Task: estimate the transition-state theory on r2SCAN+rVV10 with PBEsol's prefactor result for a Ti monomer at a close-packed step on Nb(110) (remark: this method missed its lab check on barriers; functionals disagree on its spin; the slab's magnetism may be an artefact).
Answer: rate per path of descending the step by a hop (25 °C) 1.1e-07 s⁻¹, rate per path of descending the step by a hop (100 °C) 0.00093 s⁻¹, rate per path of descending the step by a hop (250 °C) 28 s⁻¹ and rate per path of descending the step by a hop (400 °C) 8700 s⁻¹

Q: What does r2SCAN give for an O atom (bonded to 2 Ga and 1 Zn; 2.85 Å from the defect) at an O vacancy (charge +2; the missing O was bonded to 1 In and 3 Ga; nearest metals In at 2.0 Å, Ga at 2.3 Å, Ga at 2.3 Å, Ga at 2.6 Å and Ga at 3.4 Å) in amorphous In-Ga-Zn oxide (In:Ga:Zn = 1:2:1) (remark: not checked against measurements; a learned potential made the glass; includes a lasting rearrangement of the glass; without the cell's charged background, about 0.2 eV higher per unit of positive charge; with the core hole its sign may differ)?
A: The initial-state O 1s binding-energy shift (relative to its element's mean in the defect-free film) is 0.45 eV and the initial-state O 1s binding-energy shift (relative to the same atom without the defect) is -0.01 eV.

Task: estimate the r2SCAN+rVV10 result for trisilylamine adsorbed on GaN(0001), with NH2 on three in four of the top Ga atoms and NH3 on the rest (coverage 0.95 per nm², intact) (remark: the slab has an unscreened polarization field).
Answer: shortest nonbonded distance from adsorbate H to surface H 2.29 Å

Q: What does HSE06 (partly with r2SCAN force constants) + T-matrix give for Y on Si's site in diamond cubic Si (Fd-3m) (charge +1, Y relaxed off the site) (remark: not checked against measurements; rough, as its electronic state depends on the k-points)?
A: The lowest resonant phonon-scattering frequency (sharp or broad, from the scattering phase shifts) is 1.9 THz.

Q: What does rev-vdW-DF2 give for the reaction TiO(CH3CH(CH3)O)2* → Ti(CH3CH(CH3)O)2* + O* on N/Ti-terminated TiN(100)?
A: The Ti-O distance in the transition state (breaking bond) is 3.54 Å, the magnitude of the transition state's imaginary frequency (rigid slab) is 37 cm-1, the net Bader charge on the adsorbate in the transition state is -0.53 e and the zero-point correction to the forward barrier is -0.02 eV.

Task: estimate the PBEsol ΔSCF on r2SCAN+rVV10 geometries result for a surface Cu atom (bonded to 8 Cu, and to C of the adsorbate; 0.1 Å above the adsorbate-free surface's top heavy atom; one of 3 alike) beside intact adsorbed Ru(EtCp)2 on bare Cu(100) (coverage 0.99 per nm²) (remark: its lab check passed, but had no case like this; partly dissociated, with a bond stretched by over 18%).
Answer: core-level Cu 2p3/2 binding energy (from the Fermi level, calibrated to one measured line) 932.65 eV and core-level Cu 2p3/2 binding-energy shift (relative to the substrate's own line) -0.17 eV

Task: estimate the r2SCAN+rVV10 result for the ligand transfer F* + BCl3 → Cl* + BFCl2, which hands Cl to a top Hf atom (originally bonded to 6 F; already with 2 Cl in place of as many F) on (100) surface of HfF<sub>4</sub> (1.52 nm² cell).
Answer: zero-point correction to the adsorption energy before reaction 0.01 eV

Q: What does collision-limit rate theory on CCSD(T)//ωB97X-D3(BJ) give for the protolysis reaction GaF<sub>3</sub>(g) + (CH<sub>3</sub>)<sub>3</sub>CNH<sub>2</sub>(g) → Ga((CH<sub>3</sub>)<sub>3</sub>CNH)F<sub>2</sub>(g) + HF(g) (remark: the same calculation in ωB97M-V missed its lab check on rates; no saddle was found, and the real rate may be far lower; the pair may be trapped as a complex)?
A: The log10 of an upper bound on the rate constant in cm³ molecule⁻¹ s⁻¹ (100 °C, high-pressure limit) is -11.5, the log10 of an upper bound on the rate constant in cm³ molecule⁻¹ s⁻¹ (200 °C, high-pressure limit) is -11.2, the log10 of an upper bound on the rate constant in cm³ molecule⁻¹ s⁻¹ (300 °C, high-pressure limit) is -11.0 and the log10 of an upper bound on the rate constant in cm³ molecule⁻¹ s⁻¹ (400 °C, high-pressure limit) is -10.8.

Q: What does r2SCAN ΔSCF give for an In atom (neighbours O at 2.05, 2.08, 2.17 and 2.24 Å; H at 1.75 Å; nearest metal Ga at 3.14 Å; 1.75 Å from the defect) at an O vacancy with one H 3.4 Å away (charge -1; as H on metal; the missing O was bonded to 3 In and 1 Ga; the metals nearest to the vacant site are In at 1.5 Å, In at 2.0 Å, Ga at 2.2 Å, In at 3.3 Å and Ga at 3.6 Å) in In-Ga-O in the amorphous phase (In:Ga at. ratio 1:1) (remark: not checked against measurements; a learned potential made the glass; metals trap two of the electrons, and in HSE06 such forms are almost never as stable as charge +1; without the cell's charged background, about 0.2 eV higher per unit of positive charge)?
A: The core-level In 3d binding-energy shift (relative to its element's mean in the defect-free film) is -0.24 eV.

Q: What does r2SCAN give for an ordered alloy with Re on 1 of 16 W sites in W (Im-3m) (neutral W15Re cell of symmetry Pm-3m, in tension along [100], other stresses relaxed)?
A: The volume change (at 1% tensile strain) is 0.4 %, the volume change (at 2.5% tensile strain) is 1.1 %, the volume change (at 5% tensile strain) is 2.2 %, the volume change (at 7.5% tensile strain) is 3.2 %, the volume change (at 10% tensile strain) is 4.0 % and the volume change (at 12.5% tensile strain) is 4.5 %.

Q: What does r2SCAN with HSE06 band edges give for vanadium substituting for silicon in zircon (ZrSiO<sub>4</sub>) (in the growth that favours it most, with chemical potentials relative to the elements of -4.04 eV for V and -5.45 eV for Si) (remark: not checked against measurements)?
A: The formation energy with Fermi level at valence band top (charge +1) is -2.84 eV, the formation energy with Fermi level at valence band top (charge 0) is 0.71 eV, the formation energy with Fermi level at valence band top (charge -1) is 5.06 eV, the formation energy with Fermi level at valence band top (charge -2) is 11.35 eV and the formation energy with Fermi level in mid gap is 0.38 eV.

Q: What does HSE06 ΔSCF on r2SCAN+rVV10 geometries give for a C atom (bonded to 3 H and N) of intact adsorbed MeNH2 on hydroxylated monoclinic HfO<sub>2</sub>(-111) surface (2.3 terminal OH/nm², 2.3 bridging OH/nm²) (coverage 0.76 per nm²) (remark: not checked against measurements)?
A: The core-level C 1s binding-energy shift (relative to C bonded to 3 H and N in gaseous MeNH2) is -0.35 eV.

Task: estimate the ωB97M-V//r2SCAN+rVV10 result for the reaction PbCl* + F* + SiCl4(g) → PbCl2* + SiFCl3(g) at a top Pb atom (originally bonded to 7 F) on β-PbF<sub>2</sub> (111) surface (1.35 nm² cell) (remark: not checked against measurements; may include a rearrangement of the surface).
Answer: reaction energy of the ligand's uptake -0.83 eV

Task: estimate the RPBE on rescaled rev-vdW-DF2 geometries result for the Al-terminated NiAl(100) slab with Br substituted at one Al site 5.7 Å below the surface (remark: the same calculation in rev-vdW-DF2 missed its lab check on pure metals; the clean slab may be magnetic).
Answer: substitution energy (Br taken from gaseous HBr minus ½ H2, Al returned to solid Al) 4.91 eV

Task: estimate the r2SCAN result for an O atom (bonded to 2 In and 1 Zn; 3.15 Å from the defect) at interstitial H (charge -1; as a hydroxyl; nearest metals Zn at 2.5 Å, In at 2.7 Å, In at 2.8 Å, In at 3.0 Å and Zn at 3.1 Å) in amorphous In-Ga-Zn oxide (In:Ga:Zn = 2:1:2) (remark: such values missed their lab check; a learned potential made the glass; metals trap two of the electrons, and in HSE06 such forms are almost never as stable as charge +1; includes a lasting rearrangement of the glass).
Answer: quadrupole coupling C_Q of ¹⁷O 4.33 MHz and field-gradient asymmetry η 0.89

Task: estimate the BEEF-vdW on rev-vdW-DF2 geometries result for an ordered monolayer of the sulfonic acid C12H26O3S (R-SO3H → RSO3* + ½ H2, R = dodecyl) on pristine Ir(111) (3.93 molecules per nm², 1 per cell) (remark: not checked against measurements; a thicker slab probably binds a little more strongly).
Answer: reaction energy per molecule (from the uncoated surface and the gas, negative if favourable) -1.33 eV